DFT results

Compound & Symmetry & System & Functional & Remark & Shortest Zr-C distance (among the unstrained crystal's neighbours, at the highest stress) [Å] & Longest Zr-C distance (among the unstrained crystal's neighbours, at the highest stress) [Å] \\
\hline
cubic zirconium carbide & Fm-3m & under uniaxial tension along [111], all other stress components relaxed & DFT (r2SCAN) & past the first instability in r2SCAN & 2.6 & 2.60 \\